First-principles data

Calculations on Cd2Tb (space group P6/mmm) with r²SCAN yield a crystal density of 8.74 g/cm³, a formation energy with respect to competing phases of -36 meV per atom and a DOS at the Fermi level of 0.63 per eV per atom. With GGA-PBE, we obtain for LaLiGe2 (space group Pnma) a crystal density of 5.55 g/cm³, a formation energy with respect to competing phases of -56 meV per atom, an energy of cohesion of 4.03 eV per atom and a DOS at the Fermi level of 0.30 per eV per atom. With GGA-PBE, we obtain for PtCs2Sb2 (space group Cmmm) a crystal density of 5.81 g/cm³, a formation energy with respect to competing phases of 39 meV per atom, an energy of cohesion of 2.93 eV per atom and a DOS at the Fermi level of 0.78 per eV per atom. With GGA-PBE, we obtain for Ga3Rh7 (space group C2/m) a crystal density of 10.89 g/cm³, a formation energy with respect to competing phases of 33 meV per atom, an energy of cohesion of 5.17 eV per atom and a DOS at the Fermi level of 0.75 per eV per atom. Calculations on OsLi2F5 (space group I422) with r²SCAN yield a crystal density of 4.31 g/cm³, a formation energy with respect to competing phases of 162 meV per atom and an energy of cohesion of 4.33 eV per atom. Calculations on Sn2Hg2Ba (space group P42/mnm) with r²SCAN yield a crystal density of 8.61 g/cm³, a formation energy with respect to competing phases of 108 meV per atom, an energy of cohesion of 2.26 eV per atom and a DOS at the Fermi level of 0.50 per eV per atom. Calculations on ZrYF7 (space group P21/m) with GGA-PBE yield a crystal density of 3.60 g/cm³, a formation energy with respect to competing phases of -18 meV per atom and an energy of cohesion of 5.98 eV per atom. Calculations on CrOI (space group Pmmn) with GGA-PBE yield a crystal density of 4.82 g/cm³, a formation energy with respect to competing phases of 139 meV per atom and an energy of cohesion of 4.00 eV per atom. With r2SCAN+rVV10, we obtain for MnRh2TeSe3 (space group Imm2) a crystal density of 6.87 g/cm³, a formation energy with respect to competing phases of 56 meV per atom and an energy of cohesion of 4.24 eV per atom. Calculations on WP (space group P-6m2) (non-spin-polarized) with r²SCAN yield a crystal density of 12.34 g/cm³, an energy of cohesion of 6.10 eV per atom and a DOS at the Fermi level of 0.36 per eV per atom. Measurements on WP (Pnma) find a density of 12.4 g/cm³. With r²SCAN, we obtain for cubic perovskite SnCsCl3 a crystal density of 3.45 g/cm³, a formation energy with respect to competing phases of 27 meV per atom and an energy of cohesion of 3.20 eV per atom. In experiments on SnCsCl3 (monoclinic, P21/c), the density is 3.46 g/cm³ (single crystal, X-ray density). Calculations on PdCdTl2F6 (space group Fm-3m) with r²SCAN yield a crystal density of 7.42 g/cm³ and an energy of cohesion of 3.41 eV per atom.